Relaxed structures from a DFT study of F on O's site next to Ge on Al's site in Al2O3 (R-3c)

They can include metastable forms, forms that only their symmetry keeps from distorting, and reference structures, such as a clean host or a free molecule. Many lattices were held, and may come from another functional. Learned potentials proposed many of the starting structures, and made any amorphous part.

A supercell with the defect (75 Al, 1 F, 1 Ge and 113 O atoms, charge +1, net moment 1 μB), relaxed in HSE06:
190
Lattice="4.7596 10.9917 -4.3321 7.1393 -9.6178 -4.3321 -11.8989 -1.374 -4.3321" pbc="T T T"
Al 0.001 -0.004 -11.067
Al -0.002 -2.75 -10.59
Al -2.38 1.372 -10.58
Al 2.381 1.363 -10.593
O -3.113 -5.374 -9.752
O -0.922 -4.124 -9.751
O 1.642 2.868 -9.751
O -3.051 5.347 -9.77
O -3.112 -2.859 -9.743
O 1.653 -2.859 -9.749
O -0.731 -1.273 -9.743
O 4.03 -1.265 -9.748
O -3.303 0.004 -9.748
O 1.458 -0.004 -9.741
O 6.217 -0.001 -9.748
O -0.724 1.24 -9.729
O 4.027 1.257 -9.747
O -3.132 2.861 -9.749
F -0.996 3.839 -9.653
Al -4.775 -5.515 -8.959
Al 0.004 -5.5 -8.907
Al -2.386 -1.371 -8.906
Al 2.387 -1.378 -8.903
Al 7.139 -1.375 -8.911
Al -4.788 2.74 -8.909
Al 4.762 2.735 -8.907
Al -2.396 6.871 -8.896
Al 0.071 2.624 -8.814
Al -4.755 -8.256 -8.435
Al -2.352 -4.115 -8.446
Al 2.378 -4.122 -8.42
Al -4.764 0.015 -8.433
Al -0.003 -0.047 -8.417
Al 4.76 -0.003 -8.423
Al 9.52 0.004 -8.418
Al -2.447 4.074 -8.363
Al 2.407 4.124 -8.416
Al -4.762 8.246 -8.421
O -3.838 -9.618 -7.575
O -1.642 -8.37 -7.585
O -6.401 -8.334 -7.558
O -3.979 -6.761 -7.639
O 0.727 -6.76 -7.585
O -6.259 -5.521 -7.648
O -1.452 -5.493 -7.59
O 3.301 -5.497 -7.586
O -4.036 -4.18 -7.583
O 0.73 -4.234 -7.581
O 5.488 -4.235 -7.589
O -6.411 -2.622 -7.588
O -1.651 -2.637 -7.577
O 3.112 -2.638 -7.587
O 7.866 -2.636 -7.59
O 0.928 -1.388 -7.577
O 5.683 -1.376 -7.587
O 10.439 -1.37 -7.579
O -3.831 -1.347 -7.589
O -6.413 -0.104 -7.586
O -1.648 -0.118 -7.573
O 3.112 -0.116 -7.577
O 7.869 -0.111 -7.582
O 0.736 1.447 -7.556
O -4.034 1.493 -7.582
O 5.488 1.485 -7.584
O 10.249 1.495 -7.574
O -6.224 2.75 -7.585
O -1.457 2.728 -7.553
O 3.298 2.742 -7.581
O 8.064 2.755 -7.583
O -4.06 4.012 -7.57
O 0.727 3.999 -7.613
O 5.482 4.008 -7.583
O -6.414 5.61 -7.579
O -1.633 5.575 -7.633
O 3.116 5.613 -7.572
O -3.831 6.857 -7.591
O 0.924 6.869 -7.6
O -6.409 8.132 -7.577
O -1.651 8.127 -7.573
O -4.031 9.725 -7.58
Al -7.223 -6.869 -6.818
Al -2.339 -6.892 -6.761
Al 4.76 -2.75 -6.752
Al 9.515 -2.746 -6.751
Al 2.377 -6.869 -6.746
Al 0.005 -2.753 -6.733
Al -4.774 -2.641 -6.737
Al -7.144 1.378 -6.742
Al -2.389 1.361 -6.724
Al 2.393 1.363 -6.723
Al 7.139 1.375 -6.745
Al -4.772 5.503 -6.727
Al 0.006 5.49 -6.75
Al 4.764 5.498 -6.735
Al -2.379 9.62 -6.737
Al 2.38 -9.618 -6.254
Al 0.004 -5.493 -6.259
Al 4.751 -5.498 -6.268
Ge -4.662 -5.354 -6.251
Al -7.153 -1.361 -6.256
Al -2.362 -1.368 -6.253
Al 2.384 -1.374 -6.256
Al 7.138 -1.368 -6.264
Al -9.52 2.747 -6.26
Al -4.767 2.748 -6.252
Al 4.757 2.75 -6.261
Al -2.38 6.874 -6.253
Al 7.13 6.878 -6.26
Al -0.009 2.741 -6.215
Al 2.383 6.868 -6.245
O 4.031 -9.73 -5.409
O 1.651 -8.135 -5.416
O 6.407 -8.132 -5.406
O -0.911 -6.884 -5.421
O 3.838 -6.868 -5.412
O -2.976 -5.563 -5.425
O 1.648 -5.61 -5.422
O 6.406 -5.62 -5.431
O -0.707 -4 -5.409
O 4.022 -4.008 -5.43
O -5.519 -3.873 -5.414
O -8.064 -2.748 -5.413
O -3.3 -2.731 -5.414
O 1.466 -2.744 -5.412
O 6.218 -2.746 -5.424
O -10.249 -1.487 -5.411
O -0.72 -1.483 -5.409
O 4.034 -1.482 -5.416
O -5.49 -1.438 -5.419
O -7.872 0.116 -5.416
O -3.105 0.114 -5.412
O 1.657 0.109 -5.407
O 6.411 0.115 -5.419
O -10.442 1.368 -5.422
O -5.685 1.383 -5.414
O -0.922 1.367 -5.399
O 3.837 1.378 -5.414
O -7.872 2.638 -5.417
O -3.113 2.636 -5.415
O 1.649 2.637 -5.415
O 6.405 2.635 -5.421
O -5.489 4.236 -5.413
O -0.73 4.235 -5.421
O 4.032 4.235 -5.416
O -3.297 5.494 -5.427
O 1.455 5.489 -5.427
O 6.22 5.502 -5.416
O -0.727 6.752 -5.431
O 4.032 6.761 -5.409
O 1.651 8.354 -5.418
O 6.418 8.352 -5.408
O 3.839 9.62 -5.408
Al 4.754 -8.246 -4.572
Al 2.373 -4.123 -4.586
Al -9.518 -0.002 -4.576
Al -4.756 0.024 -4.568
Al 0.006 -0.001 -4.562
Al 4.762 0.01 -4.575
Al -2.384 4.12 -4.575
Al 2.382 4.121 -4.573
Al 4.759 8.246 -4.569
Al -2.336 -4.072 -4.543
Al 2.361 -6.883 -4.108
Al -4.754 -2.715 -4.07
Al 0.019 -2.737 -4.086
Al 4.746 -2.729 -4.113
Al -7.135 1.371 -4.097
Al -2.376 1.372 -4.083
Al 2.379 1.374 -4.083
Al -0.001 5.495 -4.098
Al 4.753 5.501 -4.089
O 3.069 -5.386 -3.27
O -1.652 2.859 -3.253
O 3.106 2.862 -3.251
O 0.92 4.123 -3.252
O 3.104 5.386 -3.252
O 0.922 -4.116 -3.245
O -1.641 -2.851 -3.243
O 3.111 -2.863 -3.242
O -4.025 -1.251 -3.241
O 0.734 -1.26 -3.241
O -6.215 0.001 -3.247
O -1.455 0 -3.24
O 3.302 0.003 -3.245
O -4.029 1.266 -3.248
O 0.729 1.262 -3.245
Al -2.374 -1.368 -2.396
Al 2.382 -1.371 -2.403
Al -0.001 2.747 -2.414
Al 0 0.002 -1.918
